Computed values

crystal, case, theory, remark, log10(R_Mo(110)/R_Si3N4) for uptake at 150 °C, log10(R_Mo(110)/R_Si3N4) for uptake at 250 °C, log10(R_Mo(110)/R_Si3N4) for uptake at 350 °C
Mo(110) (bare) against a-Si3N4 terminated by NH2 at 4.3 per nm² and NH at 4.3 per nm², "initial uptake of Mo(CO)6 after the inhibitor C6H6 (100 Pa; a full layer wherever it stays), precursor partial pressure 10 Pa", transition-state theory on r2SCAN+rVV10 (no better than guessing on published processes), "this method missed its lab check on sticking probabilities; first steps on ideal surfaces, not a film's selectivity; one patch of a glass that a learned potential made; the slab has a lower form; this approach missed its lab check on selectivity; uptake on Mo(110) is rough", 2.7, 1.9, 1.4